DFT results

Q: What does r²SCAN+rVV10 give for a gain peak (mostly the Si-H stretch of SiH bonded to Ge and two Si) in the infrared difference spectrum (after less before, reacting groups only, field normal to the surface, 20 cm-1 line width) of the step SiH4(g) → SiH3* + H* (at two bonded surface atoms (bare Ge and bare Ge)) on otherwise H-covered Si(110) (1.3 nm² cell) (remark: the product may have lower forms)?
A: The harmonic vibrational wavenumber ν̃ is 2150 1/cm.